DFT results

We ran GGA-PBE on the neutral Hf vacancy (next to 1 S, 3 Se and 2 Te) in a sheet of Hf3S2Se2Te2 (cell size N_atoms = 27) and found that its electronic DOS in a window of about ±0.4 eV centered on the Fermi energy is 0.259 states/eV per atom. When the neutral N vacancy (site 2 of 2) in β-divanadium nitride (cell size N_atoms = 27) is calculated with GGA-PBEsol, the electronic DOS in a window of about ±0.4 eV centered on the Fermi energy is 0.697 states/eV per atom. When WTi3N4 (P-3m1) is calculated with GGA-PBEsol, the electronic DOS in a window of about ±0.4 eV centered on the Fermi energy is 0.430 states/eV per atom. We ran revTPSS on In substituting for Si (next to 4 Ge) in Si4CGe3 (R3m) (25% In) and found that its electronic DOS in a window of about ±0.4 eV centered on the Fermi energy is 0.185 states/eV per atom. When a neutral Li-on-Mg antisite (site 7 of 7) in LiMg14Sn (Amm2) (32-atom cell) is calculated with PW91, the electronic DOS in a window of about ±0.4 eV centered on the Fermi energy is 0.390 states/eV per atom. When zirconium nitride (P6_3/mmc) is calculated with GGA-PBEsol, the electronic DOS in a window of about ±0.4 eV centered on the Fermi energy is 0.262 states/eV per atom. When a neutral Se vacancy (6-fold site) in Ti3Se4 (P63/m) (28-atom cell) is calculated with WC, the electronic DOS in a window of about ±0.4 eV centered on the Fermi energy is 0.739 states/eV per atom. We ran r²SCAN on Si6C4SnGe (P1) and found that its electronic DOS in a window of about ±0.4 eV centered on the Fermi energy is 0.186 states/eV per atom. We ran r²SCAN on a Sb-for-As substitution (site 2 of 2) in nickel arsenide (Cm) (1/18 substitution) and found that its electronic DOS in a window of about ±0.4 eV centered on the Fermi energy is 0.475 states/eV per atom. We ran GGA-PBE on CoNi2RuSi8 (P4/mmm) and found that its electronic DOS in a window of about ±0.4 eV centered on the Fermi energy is 0.286 states/eV per atom and its energy of mixing ΔE_mix (reference states: Ni3RuSi8 and Co3RuSi8, both in space group Pm-3m) is -8.768 meV per atom. We ran PW91 on IrCuAl2 (Pmmm) (at a (100) biaxial strain of -3%) and found that its electronic DOS in a window of about ±0.4 eV centered on the Fermi energy is 0.331 states/eV per atom. We ran r²SCAN on Al substituting for Si (5-fold site) in ThCoSi3 (I4mm) (1 in 15) and found that its electronic DOS in a window of about ±0.4 eV centered on the Fermi energy is 0.359 states/eV per atom. When SnGeBi2Sb2Te8 (C2/m) is calculated with r²SCAN, the electronic DOS in a window of about ±0.4 eV centered on the Fermi energy is 0.399 states/eV per atom. We ran r²SCAN on a neutral native Se interstitial in Pt2SSeTe2 (Pm) (cell size N_atoms = 24) and found that its electronic DOS in a window of about ±0.4 eV centered on the Fermi energy is 0.367 states/eV per atom. When a Fe-for-Mn substitution in V2Mn (P-3m1) (1/9 substitution) is calculated with LDA, the electronic DOS in a window of about ±0.4 eV centered on the Fermi energy is 0.858 states/eV per atom. We ran LDA on Zr2TiN3 (Immm) and found that its electronic DOS in a window of about ±0.4 eV centered on the Fermi energy is 0.396 states/eV per atom.